The reaction O(surface) + H2S(g) → S(surface) + H2O(g) on surface obtained from bare monoclinic ZrO2(-111) by removing 0.8 O per nm² and filling the vacated sites with S (surface unit cell of 1.33 nm²) was studied in rev-vdW-DF2//r²SCAN+rVV10 (remark: not checked against measurements), where its average ΔE of reaction over the coverage range from zero to the present coverage equals -0.36 eV.

Within HSE06//r²SCAN+rVV10, the reaction F(g) → F(surface) on initially bare Si0.5Ge0.5(100), with buckled dimers (p(2×2)), after adsorbing 3.3 F per nm² (surface unit cell of 1.23 nm²) (remark: r2SCAN+rVV10 missed its lab check on metals; one random arrangement of the alloy) is found to have an average ΔE of reaction over the coverage range from zero to the present coverage of -5.34 eV.

The reaction H(g) → H(surface) on H/Si(111), coverage 2.6 H nm⁻², adsorbed on the clean 2×2 adatom/rest-atom reconstruction (surface unit cell of 1.53 nm²) was studied in RPBE//r²SCAN+rVV10 (remark: r2SCAN+rVV10 missed its lab check on metals; a rebuilt layer, which a real surface needn't reach), where its average ΔE of reaction over the coverage range from zero to the present coverage equals -3.15 eV.

Within rev-vdW-DF2//r²SCAN+rVV10, the reaction HF(g) → F(surface) + 1/2 H2(g) on Ru(0001)-(2×2)-O (0.25 ML, hcp sites) after adsorption of 23.8 F/nm² (surface unit cell of 1.01 nm²) (remark: r2SCAN+rVV10 missed its lab check; a rebuilt layer, which a real surface needn't reach) is found to have an average ΔE of reaction over the coverage range from zero to the present coverage of 0.37 eV.

The reaction OH(surface) + 1/2 F2(g) → F(surface) + 1/2 O2(g) + 1/2 H2(g) on α-quartz SiO2(0001), 9.7 geminal silanols/nm², after 3.5 OH/nm² were exchanged for F (surface unit cell of 1.44 nm²) was studied in r²SCAN+rVV10 (remark: not checked against measurements), where its average ΔE of reaction over the coverage range from zero to the present coverage equals -0.52 eV.

Within rev-vdW-DF2//r²SCAN+rVV10, the reaction OH(surface) + 1/2 F2(g) → F(surface) + 1/2 O2(g) + 1/2 H2(g) on hydroxylated monoclinic HfO2(001), with 7.6 bridging OH per nm², after replacing 1.9 OH per nm² by F (1.05 nm² cell) (remark: not checked against measurements) is found to have an average ΔE of reaction over the coverage range from zero to the present coverage of -0.72 eV.

The reaction HBr(g) → HBr(surface, split or whole) on initially bare AlN(10-10), after adsorbing 4.3 HBr per nm² (0.93 nm² cell) was studied in rev-vdW-DF2//r²SCAN+rVV10 (remark: not checked against measurements), where its average ΔE of reaction over the coverage range from zero to the present coverage equals -3.33 eV and its mean reaction energy between 3.2 nm⁻² and this coverage equals -3.34 eV.

Within rev-vdW-DF2//r²SCAN+rVV10, the reaction Cl(g) → Cl(surface) on initially bare Pd(110), after adsorbing 1.2 Cl per nm² (0.86 nm² cell) (remark: r2SCAN+rVV10 missed its lab check; its electronic state is in doubt; r2SCAN+rVV10's magnetism here may be an artefact) is found to have an average ΔE of reaction over the coverage range from zero to the present coverage of -3.38 eV.

Within r²SCAN+rVV10, the reaction 1/2 I2(g) → I(surface) on clean Al(111) surface after uptake of 1.2 I atoms/nm² (surface unit cell of 0.83 nm²) (remark: this method missed its lab check) is found to have an average ΔE of reaction over the coverage range from zero to the present coverage of -1.46 eV.

Within RPBE//r²SCAN+rVV10, the reaction 1/2 O2(g) → O(surface) on TiN(100) slab, initially bare, with O surface coverage of 1.4 atoms per square nanometre (surface unit cell of 0.71 nm²) (remark: not checked against measurements; a rebuilt layer, which a real surface needn't reach) is found to have an average ΔE of reaction over the coverage range from zero to the present coverage of -2.90 eV.

Within r²SCAN+rVV10, the reaction F(g) → F(surface) on clean Cu(111) surface after uptake of 18.2 F atoms/nm² (surface unit cell of 0.66 nm²) (remark: this method missed its lab check; a rebuilt layer, which a real surface needn't reach) is found to have an average ΔE of reaction over the coverage range from zero to the present coverage of -3.75 eV.

Within r²SCAN+rVV10, the reaction HF(g) → HF(surface, split or whole) on hydroxylated wurtzite ZnO(0001), with 5.6 bridging OH per nm², after adsorbing 1.8 HF per nm² (1.08 nm² cell) (remark: not checked against measurements; a rebuilt layer, which a real surface needn't reach; the polar slab has an unscreened field) is found to have an average ΔE of reaction over the coverage range from zero to the present coverage of -1.81 eV and a mean reaction energy between 0.9 nm⁻² and this coverage of -1.83 eV.